Tl₄InBr₅(100) slab (I4/m, no. 87), slab thickness = 10.3 Å by HSE12s+SOC => calculated E_g^dir 2.855 eV
Ta₄NbPt (Amm2, no. 38) by r²SCAN => average distance between Ta and its 8 nearest neighbours 2.829 Å
HfSn₃S₈ (Pm, no. 6), In on the Sn site (site 2 of 3), 1 out of 6 by MACE-MPA-0+D3(BJ) (machine-learned potential) => substitutional energy 0.5 eV
Ti3AlC (R-3m), Sn substituting for Al, 1 in 7 by HSE06 => density of electronic states g(E) within roughly 0.4 eV on either side of the Fermi level 0.472 states/eV per atom
Zr₈Bi(001) slab (I4/mmm, no. 139), slab thickness = 4.2 Å by r2SCAN+SOC => work function 3.5 eV
Ba₂Ag₄Ga₃Al (C222, no. 21), In on the Ag site (site 1 of 3), 1 out of 12 by r²SCAN => density of electronic states g(E) within roughly 0.4 eV on either side of the Fermi level 0.515 states/eV per atom
Co₃PtPd₂ (C2/m, no. 12) by GGA-PBEsol => min. optical phonon freq. at Γ (imag. as negative) 89.74 cm⁻¹
RhNiAl2 (Fm-3m), (110) surface, 12.4 Å film by PET-OMat-S (machine-learned potential) => surface energy σ 1.5 J/m²
A15 Ta₃Sn, Co on the Sn site, Co doping level: 12.5% by r2SCAN+SOC => density of electronic states g(E) within roughly 0.4 eV on either side of the Fermi level 0.965 states/eV per atom
VTeI (P2₁/m, no. 11), sheet, 1 layer thick by rev-vdW-DF2 => electron affinity χ 4.5 eV
Rb₂FeI₄ (P2₁, no. 4) by HSE06+SOC (remark: doubtful) => calculated largest spacing between adjacent energy levels near the Fermi level 3.271 eV
Li2MgTiO4 (I-4m2), neutral Ti-on-Mg antisite, 40-atom cell by r²SCAN => average outward movement of the atoms coordinating the defect site -0.083 Å, displacement d_max of the most displaced host atom 0.098 Å